Computed values

[DFT (PBE)] (1 1 0)-oriented Fe3CoB2 surface in Fmm2, 3.6 Å thick film: mean distance to the nearest neighbour = 1.991 Å, distance between the film's outermost nuclei = 2.585 Å, shortest distance between two atoms = 1.823 Å